Simulation summary

Crystal, Space group, Functional, Remark, Enthalpy of formation [eV/atom]
La3O8, No. 189, DFT-HSE06, -, -1.11
In4N2AsSb, No. 115, MS-B86bl, -, 0.28
WAl3Sc3O12, No. 146, DFT-HSE06, -, -3.11
Nb2PbLi2O7, No. 139, DFT-r2SCAN, -, -2.59
Ti3ZrSe8, No. 166, rVV10, -, -1.11
Ag6CdGe, P4/mmm, PET-OMat-S (machine-learned potential), -, 0.02
Pd2La2O7, No. 227, DFT-r2SCAN, -, -2.02
GeBi2S4, No. 119, SevenNet-l3i5 (machine-learned potential), -, -0.22
In3GeBi, No. 11, DFT (LDA), doubtful: it includes the strain energy of another functional's geometry, 0.09
Ge2STe3, No. 164, r²SCAN+rVV10, -, 0.02
NiMoV2, No. 123, PET-OMat-S (machine-learned potential), -, -0.07
In2BNAs2, Imm2, OFR2, doubtful: it includes the strain energy of another functional's geometry, 0.00